First-principles data

one additional C atom incorporated in an amorphous WN matrix, in one cell, at the highest saddle of the easiest endless path, with nearby atoms W 1.92, N 1.94, W 1.98, W 2.14 Å away, without zero-point energy
functional: RPBE on rescaled r2SCAN geometries
remark: not checked against measurements; a cell of the glass isn't fully settled; the settled glass's own saddles weren't calculated, which makes the barrier unsure; a most stable site has a host atom moved to another place, and a lower one may have been missed; for H in metallic glasses such barriers are mostly above the measured ones; a learned potential made the glass
diffusion activation energy ED: 3.05 eV

one additional Cl atom incorporated in an amorphous Ru37Ta37N26 matrix, mean over cells, without zero-point energy
functional: RPBE on rescaled r2SCAN geometries
remark: not checked against measurements; a most stable site has a host atom moved to another place, and a lower one may have been missed; an unconverged hop may be higher; a site's energy may be too low, if the glass itself settled; leaves out a cell with no converged saddle; for H in metallic glasses such barriers are mostly above the measured ones; a learned potential made the glass
diffusion activation energy ED: 3.21 eV

one additional O atom incorporated in an amorphous WN matrix, mean over cells, without zero-point energy
functional: PBEsol on rescaled r2SCAN geometries
remark: not checked against measurements; one hop may have a higher saddle; an unconverged hop may be higher; leaves out a cell with no converged saddle; for H in metallic glasses such barriers are mostly above the measured ones; a learned potential made the glass
diffusion activation energy ED: 2.43 eV

one additional C atom incorporated in an amorphous Ta4N5 matrix, in one cell, at the highest saddle of the easiest endless path, with nearby atoms N 1.44, Ta 2.03, Ta 2.16, Ta 2.26, Ta 2.44 Å away, without zero-point energy
functional: r2SCAN
remark: not checked against measurements; a cell of the glass isn't fully settled; the settled glass's own saddles weren't calculated, which makes the barrier unsure; a most stable site has a host atom moved to another place, and a lower one may have been missed; an unconverged hop may be higher; for H in metallic glasses such barriers are mostly above the measured ones; a learned potential made the glass
diffusion activation energy ED: 3.71 eV

an extra S atom in amorphous WN, mean over cells, without zero-point energy
functional: RPBE on rescaled r2SCAN geometries
remark: not checked against measurements; an unconverged hop may be higher; the glass itself settled at a site, which makes this unsure; a most stable site has a host atom moved to another place, and a lower one may have been missed; for H in metallic glasses such barriers are mostly above the measured ones; a learned potential made the glass
diffusion activation energy ED: 4.51 eV

an extra C atom in amorphous W36Si14N50, in one cell, at the highest saddle of the easiest endless path, with nearby atoms N 1.29, W 2.18, W 2.28 Å away, without zero-point energy
functional: r2SCAN
remark: not checked against measurements; the glass itself settled at a site, which makes this unsure; the glass itself settled at a saddle, which makes this unsure; a most stable site has a host atom moved to another place, and a lower one may have been missed; for H in metallic glasses such barriers are mostly above the measured ones; a learned potential made the glass
diffusion activation energy ED: 3.21 eV

an extra F atom in amorphous WSi2, in one cell, at the highest saddle of the easiest endless path, with nearby atoms Si 1.69, Si 2.31, Si 2.60 Å away, without zero-point energy
functional: PBEsol on rescaled r2SCAN geometries
remark: not checked against measurements; a most stable site has a host atom moved to another place, and a lower one may have been missed; an unconverged hop may be higher; for H in metallic glasses such barriers are mostly above the measured ones; a learned potential made the glass
diffusion activation energy ED: 2.74 eV

one additional B atom incorporated in an amorphous WSi2 matrix, mean over cells, without zero-point energy
functional: r2SCAN
remark: not checked against measurements; a site's energy may be too low, if the glass itself settled; the glass itself settled at a site, which makes this unsure; a most stable site has a host atom moved to another place, and a lower one may have been missed; for H in metallic glasses such barriers are mostly above the measured ones; a learned potential made the glass
diffusion activation energy ED: 2.02 eV

one additional O atom incorporated in an amorphous Ta39Al14N47 matrix, in one cell, at the highest saddle of the easiest endless path, with nearby atoms Ta 2.01, Ta 2.04, Al 2.19 Å away, without zero-point energy
functional: RPBE on rescaled r2SCAN geometries
remark: not checked against measurements; a most stable site has a host atom moved to another place, and a lower one may have been missed; an unconverged hop may be higher; for H in metallic glasses such barriers are mostly above the measured ones; a learned potential made the glass
diffusion activation energy ED: 2.07 eV

one additional S atom incorporated in an amorphous TiSi matrix, in one cell, at the highest saddle of the easiest endless path, with nearby atoms Ti 2.26, Si 2.29, Ti 2.33, Ti 2.39, Ti 2.51, Ti 2.83 Å away, without zero-point energy
functional: RPBE on rescaled r2SCAN geometries
remark: not checked against measurements; a site's energy may be too low, if the glass itself settled; a most stable site has a host atom moved to another place, and a lower one may have been missed; for H in metallic glasses such barriers are mostly above the measured ones; a learned potential made the glass
diffusion activation energy ED: 2.58 eV

one additional Ar atom incorporated in an amorphous Ru50Ta50 matrix, mean over cells, without zero-point energy
functional: RPBE on rescaled r2SCAN geometries
remark: not checked against measurements; a site's energy may be too low, if the glass itself settled; a most stable site has a host atom moved to another place, and a lower one may have been missed; the chain of hops may not join up in DFT; for H in metallic glasses such barriers are mostly above the measured ones; a learned potential made the glass
diffusion activation energy ED: 2.56 eV

one additional Cl atom incorporated in an amorphous Ru70Ta30 matrix, mean over cells, without zero-point energy
functional: RPBE on rescaled r2SCAN geometries
remark: not checked against measurements; a most stable site has a host atom moved to another place, and a lower one may have been missed; an unconverged hop may be higher; for H in metallic glasses such barriers are mostly above the measured ones; a learned potential made the glass
diffusion activation energy ED: 1.84 eV